First-principles data

SnSc$_{6}$Sb$_{2}$Se$_{3}$ [C2/m] was studied in r2SCAN, where its C$_{abs}$/V of a small sphere in water (400–700 nm) equals 17 μm²/μm³ and its C$_{abs}$/V of a small sphere in water (700–1350 nm) equals 8.4 μm²/μm³.

Within r2SCAN, CuSeO$_{4}$ [C222$_{1}$] is found to have an electron effective mass m* of 8.80 m0.

Within r2SCAN+rVV10, C15H10Cl3NO2 [P-1] is found to have a theoretical minimum direct band gap of 2.75 eV.

Within r2SCAN, BiAg$_{5}$Ba$_{2}$S$_{6}$ [C2/m] is found to have a ∂E$_{g}$/∂p of 6.5 meV/GPa, a theoretical ∂E$_{g}$/∂(ln V) of -0.36 eV, a theoretical change in the smallest direct energy gap per unit volumetric strain of -0.62 eV and a bulk modulus under hydrostatic loading of 54.9 GPa.

Within r2SCAN, CeSr$_{2}$O$_{4}$ [Pbam] is found to have a mean Bader atomic volume of strontium of 17.1 Å3, a mean Bader atomic volume of cerium of 16.1 Å3 and a mean Bader atomic volume of oxygen of 16.0 Å3.

Within r2SCAN, Ti3NiAl2O [Fd-3m] is found to have a C$_{abs}$/V of a small sphere in water (400–700 nm) of 16 μm²/μm³ and a C$_{abs}$/V of a small sphere in water (700–1350 nm) of 5.4 μm²/μm³.

C$_{5}$H$_{8}$N$_{2}$O$_{2}$ [Pnma] was studied in r2SCAN+rVV10, where its ΔE$_{hull}$ equals 191 meV/atom, its cohesion energy equals 4.59 eV per atom and its calculated density equals 1.46 g/cc.

Ir$_{2}$TiZrAs$_{2}$ [Pm] was studied in r2SCAN, where its electron effective mass m* equals 0.21 m0.

Within r2SCAN, cubic Yb$_{3}$KF$_{10}$ is found to have an E$_{f}$ of -4.01 eV per atom.

Within r2SCAN+rVV10, Bi$_{2}$InPa [P4/mmm] is found to have a DOS(E$_{F}$) (with SOC) of 0.58 per eV per atom.

Within r2SCAN, Rh$_{2}$Zr$_{3}$Si$_{3}$ [Cmcm] is found to have a Re ε$_{r}$ at 633 nm wavelength of 4.9 and an optical dielectric constant (imaginary part, 633 nm) of 19.

Au$_{3}$SbTe [R3m] was studied in r2SCAN+rVV10, where its E$_{f}$ equals 0.06 eV per atom.

RuScAs [P$\bar{6}$2m] was studied in r2SCAN, where its reflectance at 450 nm equals 47 %, its reflectance at 550 nm equals 45 %, its reflectance at 633 nm equals 48 % and its reflectance at 650 nm equals 48 %.

Zr$_{3}$GeC$_{2}$ [P6$_{3}$/mmc] was studied in r2SCAN, where its modulus of rigidity (G) equals 116 GPa, its Young modulus equals 284 GPa, its lateral contraction ratio ν equals 0.22, its calculated density equals 6.64 g/cc, its bulk modulus under hydrostatic loading equals 171 GPa and its A^U equals 0.02.

Within r2SCAN, BaSr2LaRh [P4/mmm] is found to have a μ_Ba of 0.09 μ_B, a μ_La of -0.03 μ_B and a μ_Rh of 0.08 μ_B.

Fe$_{2}$Cs$_{9}$O$_{8}$ [C2/c] was studied in r2SCAN+U, where its g(E$_{F}$) equals 0.55 per eV per atom.

SrNaP$_{3}$O$_{9}$ [P$\bar{1}$] was studied in r2SCAN, where its electron effective mass m$_{e}$* at 6° from a equals 0.48 m0, its effective mass of electrons at an angle of 22° to [1$\bar{1}$$\bar{1}$] equals 0.51 m0 and its effective mass of electrons at an angle of 20° to [01$\bar{1}$] equals 0.58 m0.

Pd$_{13}$Te$_{2}$ [P$\bar{1}$] was studied in r2SCAN, where its g(E$_{F}$) equals 0.66 per eV per atom.

Within r2SCAN+rVV10, SnCa$_{2}$Te$_{4}$ [Pnma] is found to have a theoretical minimum direct band gap of 1.22 eV and a bandgap calculated with spin–orbit coupling (SOC) of 0.91 eV.

Ba4FeRh2O9 [P321] was studied in r2SCAN+U, where its ΔE$_{hull}$ equals 0.0 meV/atom and its calculated density equals 6.56 g/cc.

LiAcRuH6 [P-6m2] was studied in r2SCAN, where its in-plane (ab) hole effective mass equals 2.7 m0 and its c-axis hole effective mass equals 1.2 m0.

Within HSE06, ScSrNaCl$_{6}$ [P$\bar{3}$1c] is found to have a theoretical minimum direct band gap of 5.55 eV and a bandgap calculated with spin–orbit coupling (SOC) of 5.42 eV.

Within r2SCAN+U, BiMnO(PO4) [P-1] is found to have a ΔE$_{hull}$ of 0.0 meV/atom, a calculated density of 5.91 g/cc and a formation energy E$_{f}$ calculated with spin–orbit coupling (SOC) of -2.125 eV per atom.

Within r2SCAN+rVV10, BiNaCs [P$\bar{1}$] is found to have a ⟨q$_{Bader}$⟩(Cs) of 0.65 e, a ⟨q$_{Bader}$⟩(Na) of 0.78 e and a ⟨q$_{Bader}$⟩(Bi) of -1.42 e.